## 5-layer stack of WSe2 in AbA BcB CaC BcB CbC stacking, stacking listed bottom to top, anions in uppercase
HSE06 on r²SCAN+rVV10 geometries results
remark: not checked against measurements
atom-averaged electrostatic potential of layer 2 minus that of layer 1 (counting from the bottom): -37.1 mV
atom-averaged electrostatic potential of layer 3 minus that of layer 2 (counting from the bottom): -44.5 mV
atom-averaged electrostatic potential of layer 4 minus that of layer 3 (counting from the bottom): 43.8 mV
atom-averaged electrostatic potential of layer 5 minus that of layer 4 (counting from the bottom): -7.2 mV

## 5-layer stack of WS2 in AbA BcB AbA BaB CbC stacking, stacking listed bottom to top, anions in uppercase
rev-vdW-DF2 results
remark: not checked against measurements
atom-averaged electrostatic potential of layer 2 minus that of layer 1 (counting from the bottom): -51.4 mV
atom-averaged electrostatic potential of layer 3 minus that of layer 2 (counting from the bottom): 59.8 mV
atom-averaged electrostatic potential of layer 4 minus that of layer 3 (counting from the bottom): 0.5 mV
atom-averaged electrostatic potential of layer 5 minus that of layer 4 (counting from the bottom): 52.3 mV

## 5-layer stack of BN in Ab Bc Ca Bc Ca stacking, stacking listed bottom to top, anions in uppercase
optB86b-vdW results
remark: not checked against measurements
atom-averaged electrostatic potential of layer 2 minus that of layer 1 (counting from the bottom): 163.2 mV
atom-averaged electrostatic potential of layer 3 minus that of layer 2 (counting from the bottom): 140.9 mV
atom-averaged electrostatic potential of layer 4 minus that of layer 3 (counting from the bottom): -135.3 mV
atom-averaged electrostatic potential of layer 5 minus that of layer 4 (counting from the bottom): 112.3 mV